The reaction Zr-O + H2 → Zr-H + H-O of one molecule with one Zr-O bond in glassy Zr₂Al₂O₇ (lowest value found among bonds of this type) was studied in rev-vdW-DF2 on r2SCAN+rVV10 geometries (remark: barely checked against measurements; a learned potential made the glass; probably about 0.2 eV too low, to judge by coupled cluster on molecules; the search is unsure in glasses with a metal), where its transition-state energy (relative to the free gas and the empty glass) equals 1.11 eV.
Within r2SCAN+rVV10, PH3 adsorbed on bare TiC(100) (coverage 0.82 per nm², intact) (remark: this method missed its lab check; at best metastable, as a reacted form is lower in r2SCAN+rVV10) is found to have an adsorption energy (negative if bound) of -0.70 eV.
An ordered monolayer of the amine C8H19N (R-NH2 → RNH2*, R = octyl) on pristine Ir(111) (molecules packed at 5.24 per nm², 1 to a cell) was studied in rev-vdW-DF2, where its number of gauche bonds in the tails equals 0 per cell, its mean number of bonds to the surface equals 1 per molecule and its bond length from the molecule's N to the surface's Ir equals 2.19 Å.
The (C_{Si} + Si_{C}) complex in 4H-CSi (ground-state structure at each charge state q) was studied in DD-r2SCAN (remark: not checked against measurements), where its lowest principal value of the elastic dipole (positive if it expands the crystal) (charge +1, Fermi level at the valence band top) equals -0.6 eV, its middle principal value of the elastic dipole (positive if it expands the crystal) (charge +1, Fermi level at the valence band top) equals 6.3 eV and its highest principal value of the elastic dipole (positive if it expands the crystal) (charge +1, Fermi level at the valence band top) equals 10.9 eV.
Within r2SCAN, an O atom (bonded to 3 Ga; 2.48 Å from the defect) at interstitial H (charge -1; as a hydroxyl; nearest metals Ga at 2.3 Å, Ga at 2.6 Å, Zn at 2.6 Å, Ga at 2.7 Å and In at 2.9 Å) in non-crystalline In–Ga–Zn oxide with [In]:[Ga]:[Zn] = 3:2:1 (remark: such values missed their lab check; a learned potential made the glass; it may ionize in a larger cell; metals trap two of the electrons, and in HSE06 such forms are almost never as stable as charge +1) is found to have a quadrupole coupling C_Q of ¹⁷O of 5.48 MHz and a field-gradient asymmetry η of 0.13.
Within r2SCAN, C transport along the Σ7 symmetric tilt grain boundary of fcc Au (boundary plane (321), tilt axis [1̄11]) (remark: this method missed its lab check) is found to have a segregation energy from its most stable site in bulk Au (negative if bound) of -0.76 eV.
Within RPBE//rev-vdW-DF2, the elementary step Si₂Cl₆* → SiCl₂SiCl₃* + Cl* on the Ni/Si-terminated NiSi(111) surface precovered by 1.3 iPr-amd nm⁻² (1.54 nm² cell, iPr-amd: N,N'-diisopropylacetamidinate) is found to have an energy of the transition state relative to the gas-phase reactant of 1.06 eV.
Within r2SCAN+rVV10, the reaction N-ZrCl3* + NH3 + NH3 → N-ZrCl2(NH2)* + NH3·HCl (co-reactant's ligand exchange; following N-H* + ZrCl4 → N-ZrCl3* + HCl; the grafted Zr is bonded to one N and three NH2 of the surface) on β-Si₃N₄(0001) with 6.0 surface NH₂ and 6.0 surface NH species per square nanometre (1.50 nm² simulation cell) (remark: not checked against measurements) is found to have a co-adsorption energy of both molecules before reaction (negative if bound) of -0.92 eV and a reaction energy (from the separated reactants to the adsorbed products, before desorption) of -0.40 eV.
Within r2SCAN, an O atom (bonded to 2 Ga and 1 Zn; 2.62 Å from the defect) at an O vacancy holding two H (charge 0; as two H on metals; the missing O was bonded to 2 Ga and 1 Zn; nearest metals Ga at 1.8 Å, Ga at 2.4 Å, Zn at 2.6 Å, Ga at 3.0 Å and Ga at 3.6 Å) in non-crystalline In–Ga–Zn oxide with [In]:[Ga]:[Zn] = 1:4:1 (remark: such values missed their lab check; a learned potential made the glass; includes a lasting rearrangement of the glass) is found to have a quadrupole coupling C_Q of ¹⁷O of 5.54 MHz and a field-gradient asymmetry η of 0.36.
Within rev-vdW-DF2, an ordered monolayer of the thiol C11H24S (R-SH → RS* + ½ H2, R = undecyl) on bare Rh(111) (4.6 molecules per nm², 2 per cell) (remark: not checked against measurements) is found to have a reaction energy per molecule (from the uncoated surface and the gas, negative if favourable) of -2.83 eV, a reaction energy per area (from the uncoated surface and the gas, negative if favourable) of -13.0 eV/nm² and a work function of the uncoated surface of 5.46 eV.
Ag on Al's site in α-Al2O3 (R-3c) (charge +1, spin 1/2, about C1 symmetry, nucleus: O with 3 Al at 1.86 to 1.99 Å and 1 Ag at 1.96 Å, 1.96 Å from the atom with the most spin) was studied in r2SCAN on HSE06 geometries (remark: in a test radical the isotropic part was over 25% off the all-electron value), where its isotropic ¹⁷O hyperfine coupling a equals -11.8 MHz and its axial ¹⁷O hyperfine coupling b (A∥ = a + 2b) equals -4.87 MHz.
Within RPBE//rev-vdW-DF2, the formation of surface-bound Al(N(CH₃)₂)F and N(CH₃)₂ species from adsorbed Al(N(CH₃)₂)2F on the (110) face of RuAl terminated by aluminum and ruthenium (remark: this method puts whole depositions too far uphill) is found to have a reaction energy (each species adsorbed separately) of 0.37 eV.